DFT results

Calculations on Se_{As} (site 2 of 5) in Ga4Al2As5Sb (space group P1, No. 1) (1 out of 10) with HSE06 yield a calculated widest gap near the Fermi level of 1.049 eV and a calculated gap between filled and empty levels of 0.000 eV. With r2SCAN, we obtain for Ti2MnFe (space group P4/mmm, No. 123) (remark: doubtful) a lowest optical phonon at the zone centre (negative if imaginary) of 172.3 cm⁻¹. With HISS, we obtain for the (11-20) surface of RbScS2 (space group R-3m) (5.7 Å film) an ionization potential of 5.0 eV. With PBEsol, we obtain for LuLaO2 (space group R-3m, No. 166) a bulk modulus of 138 GPa. Calculations on a (11-20)-oriented surface of Cd4ZnSe5 (space group R3m, No. 160) (film thickness 4.2 Å) with PBEsol yield an ionization potential of 5.8 eV. With HSEsol, we obtain for a neutral Ti vacancy (14-fold site) in Ti2Ni2Cu2InAl (space group P-4m2) (32-atom cell) a density of states within about 0.4 eV of the Fermi level of 0.387 states/eV per atom. With PBEsol, we obtain for V_{Ga}^{0} (10-fold site) in BaIr2PdGa4 (space group R-3m, No. 166) (simulation box of 32 atoms) a density of states within about 0.4 eV of the Fermi level of 0.412 states/eV per atom. With rev-vdW-DF2, we obtain for a (110)-oriented surface of NbRh2Al3 (space group P4/mmm, No. 123) (film thickness 4.2 Å) (remark: doubtful: it includes the strain energy of another functional's geometry) a surface energy of 2.0 J/m2.